The (110) surface of Pt2CdZn (P4/mmm) (6.1 Å film) was studied in r2SCAN, where its mean distance to the nearest neighbour equals 2.654 Å, its distance between the film's outermost nuclei equals 4.534 Å and its shortest distance between two atoms equals 2.519 Å.